MS0 predicts that NaRhF6 (R-3) (-0.8% biaxial strain in the (0001) plane) has a density of states within about 0.2 eV of the Fermi level of 0.625 states/eV per atom, a spin polarisation near the Fermi level of -100 % and a largest spin moment on one atom of 1.198 μB.

mBEEF gives Mo2SnC (P-6m2) (fixed Mo2GaC cell) a density of states within about 0.2 eV of the Fermi level of 0.705 states/eV per atom and a mean Fermi velocity of 4.584 10⁵ m/s.

DFT (PBEsol) predicts that CaZnSi (P4/nmm) has a density of states within about 0.2 eV of the Fermi level of 0.193 states/eV per atom, a shear modulus (Hill average) of 41.29 GPa, a Young's modulus (Hill average) of 101.1 GPa, an elastic constant C11 of 124.0 GPa, an elastic constant C12 of 20.88 GPa and an elastic constant C13 of 39.10 GPa.

DFT (PBEsol) gives NiAu2Zn3 (P4/mmm) a density of states within about 0.2 eV of the Fermi level of 0.348 states/eV per atom, a Drude plasma energy (along c) of 6.833 eV, a resistivity times mean free path, ρλ (mean over directions) of 8.774 10⁻¹⁶ Ω m², a resistivity times mean free path, ρλ (in the basal plane) of 7.938 10⁻¹⁶ Ω m² and a resistivity times mean free path, ρλ (along c) of 11.12 10⁻¹⁶ Ω m².

hybrid DFT (HSE06) gives Na3Au2Br (P4/mmm) a density of states within about 0.2 eV of the Fermi level of 0.091 states/eV per atom.

AM05+SOC gives PtNi5 (P-6m2) a density of states within about 0.2 eV of the Fermi level of 2.011 states/eV per atom, a largest spin moment on one atom of 0.694 μB and a largest orbital moment on one atom, in size of 0.061 μB.

optB88-vdW predicts that TiCoGe (P-62m) (uniaxial strain ∥ [11-20]: -2.4%) has a density of states within about 0.2 eV of the Fermi level of 0.838 states/eV per atom, a spin polarisation near the Fermi level of 5.44 % and a largest spin moment on one atom of 0.118 μB.

optB88-vdW gives Hf2TiTe6 (R-3) a density of states within about 0.2 eV of the Fermi level of 0.413 states/eV per atom.

r2SCAN+SOC gives Zr3Cu2 (I4/mmm) (at 4 GPa) a density of states within about 0.2 eV of the Fermi level of 0.711 states/eV per atom.

DFT (r2SCAN) gives TaWCo4 (Cmmm) (remark: doubtful: it relaxed to a cell whose proportions differ from the given one's by over 8%) a density of states within about 0.2 eV of the Fermi level of 0.693 states/eV per atom, a spin polarisation near the Fermi level of -24.21 %, a shear modulus (Hill average) of 77.23 GPa, a Young's modulus (Hill average) of 207.3 GPa, a largest spin moment on one atom of 1.611 μB and a Poisson's ratio (Hill average) of 0.342.

DFT (LDA) gives Ti2Se (P4/nmm) (remark: doubtful: it relaxed to a cell whose proportions differ from the given one's by over 8%) a density of states within about 0.2 eV of the Fermi level of 0.765 states/eV per atom.

HSE12s predicts that TaWVC3 (R3) has a density of states within about 0.2 eV of the Fermi level of 0.626 states/eV per atom.

HISS predicts that CaAg2 (Imma) has a density of states within about 0.2 eV of the Fermi level of 0.318 states/eV per atom.

revTPSS gives Mo2BP (P6_3/mmc) (fixed Ta2BP cell) a density of states within about 0.2 eV of the Fermi level of 0.684 states/eV per atom.

DFT (PBEsol) gives ZrTiZn4 (F-43m) (biaxially strained by +0.75% in the (001) plane) a density of states within about 0.2 eV of the Fermi level of 0.720 states/eV per atom, a spin polarisation near the Fermi level of -28.65 %, a largest spin moment on one atom of 1.112 μB, an energy relative to the unstrained cell of 1.181 meV/atom and a mean in-plane stress, positive in tension of 1.634 GPa.

HSEsol+SOC gives ZrTe2 (R-3m) a density of states within about 0.2 eV of the Fermi level of 0.183 states/eV per atom and a mean Fermi velocity of 4.847 10⁵ m/s.